First-principles data

Within r2SCAN, a (11-22)-oriented ZrOsGe surface (space group P-62m) is found to have a surface formation energy of 2.19 J/m².
a (0 0 1)-oriented Y3CBi surface (space group Cmmm) was studied in r2SCAN, where its surface formation energy equals 0.88 J/m².